hexagonal lanthanum sesquioxide (space group P-3m1, trigonal), hafnium-hafnium pair (Hf_{La}–Hf_{La}), charge -1, spin 1/2, about C1 symmetry, nucleus: La with 7 O at 2.31 to 2.79 Å, 3.84 Å from the atom with the most spin by DD-PBE0 on HSE06 geometries (remark: this charge is never the stable one; the cell is far too small for this state; the isotropic part lacks core polarization) → isotropic ¹³⁹La hyperfine coupling a 20.8 MHz, axial ¹³⁹La hyperfine coupling b (A∥ = a + 2b) -0.40 MHz
clean θ-TaN(0001) slab terminated in Ta, ordered monolayer of the carboxylic acid C5H10O2 (R-COOH → RCOO* + ½ H2, R = butyl), 2-molecule cell, 3.84 molecules/nm² by rev-vdW-DF2 (remark: this kind of calculation missed its lab check; such tilts were far too large; a carboxylate has bent over, and binds through its carbon too) → mean tilt of the tails from the surface normal 47.5 degrees